Simulation summary

rutile titania, Cu-on-Ti substitution, charge -2, spin 1/2, about C2h symmetry, nucleus: Cu with 6 O at 1.97 to 2.10 Å, part of the defect and with the most spin by PBEsol on HSE06 geometries (remark: transition-metal guests' couplings missed their lab check; the orbital term is left out, and may be large) → axial ⁶³Cu hyperfine coupling b (A∥ = a + 2b) 193 MHz
sinoite (disilicon dinitride oxide), Cu-on-Si substitution, charge 0, spin 3/2, about C1 symmetry, nucleus: Cu with 1 O at 1.81 Å and 3 N at 1.87 to 1.89 Å, part of the defect and with the most spin by PBEsol on HSE06 geometries (remark: transition-metal guests' couplings missed their lab check; the orbital term is left out, and may be large) → axial ⁶³Cu hyperfine coupling b (A∥ = a + 2b) 23.5 MHz
α-aluminum oxide, Cu-on-Al substitution, charge 0, spin 1, about C3 symmetry, nucleus: Cu with 6 O at 1.93 to 2.00 Å, part of the defect and with the most spin by PBEsol on HSE06 geometries (remark: transition-metal guests' couplings missed their lab check; the orbital term is left out, and may be large) → axial ⁶³Cu hyperfine coupling b (A∥ = a + 2b) -3.83 MHz
zincite (zinc(II) oxide), defect pair of a N-on-O substitution and a Cu-on-Zn substitution, charge +2, spin 1, about Cs symmetry, nucleus: Cu with 2 O at 1.85 Å and 1 N at 1.87 Å, part of the defect, 1.87 Å from the atom with the most spin by r2SCAN on HSE06 geometries (remark: transition-metal guests' couplings missed their lab check; the orbital term is left out, and may be large) → axial ⁶³Cu hyperfine coupling b (A∥ = a + 2b) -93.7 MHz
wurtzite GaN (space group P63mc), Cu on Ga's site, charge +1, spin 3/2, about C3v symmetry, nucleus: Cu with 4 N at 1.96 Å, part of the defect and with the most spin by r2SCAN on HSE06 geometries (remark: transition-metal guests' couplings missed their lab check; the orbital term is left out, and may be large) → axial ⁶³Cu hyperfine coupling b (A∥ = a + 2b) 1.35 MHz
bixbyite In2O3 (space group Ia-3), Cu on In's site, charge +1, spin 3/2, on the In site with 6 O at a mean 2.18 Å, about C1 symmetry, nucleus: Cu with 6 O at 1.99 to 2.08 Å, part of the defect and with the most spin by PBEsol on HSE06 geometries (remark: transition-metal guests' couplings missed their lab check; the ground state is unsure; not a gapped ground state in this method; the orbital term is left out, and may be large) → axial ⁶³Cu hyperfine coupling b (A∥ = a + 2b) -12.3 MHz
diamond cubic silicon (space group Fd-3m), substitutional Cu dopant, charge +1, spin 1, about C3v symmetry, nucleus: Cu with 4 Si at 2.35 to 2.42 Å, part of the defect and with the most spin by DFT-HSE06 (remark: transition-metal guests' couplings missed their lab check; the ground state is unsure; the orbital term is left out, and may be large) → axial ⁶³Cu hyperfine coupling b (A∥ = a + 2b) -31.4 MHz
alpha-quartz silicon dioxide, defect pair of Cu at an interstitial site and a N-on-O substitution, charge +2, spin 1, about C1 symmetry, nucleus: Cu with 1 N at 1.85 Å and 2 O at 1.91 to 2.21 Å, part of the defect, 1.85 Å from the atom with the most spin by DFT-HSE06 (remark: transition-metal guests' couplings missed their lab check; the orbital term is left out, and may be large) → axial ⁶³Cu hyperfine coupling b (A∥ = a + 2b) 140 MHz
4H-silicon carbide (space group P63mc), Cu-on-Si substitution, 4H polytype, charge -1, spin 1, on the hexagonal site of Si, about C3v symmetry, nucleus: Cu with 4 C at 2.00 to 2.03 Å, part of the defect and with the most spin by PBEsol on HSE06 geometries (remark: transition-metal guests' couplings missed their lab check; not fully relaxed; the orbital term is left out, and may be large) → axial ⁶³Cu hyperfine coupling b (A∥ = a + 2b) -45.8 MHz